Calculated properties

With ωB97X-D3(BJ), we obtain for the gas-phase addition WOCl4 + H2O → W(OH)2Cl4 a Hirshfeld charge on the W in the product of 0.69 e.

Calculations on the gas-phase ion-pair formation e⁻ + InCl2(SMe) → InCl2⁻ + SMe⁺ + e⁻ with B2GP-PLYP-D3(BJ)//ωB97X-D3(BJ) (remark: not checked against measurements) yield a thermochemical threshold energy at 0 K of 8.57 eV.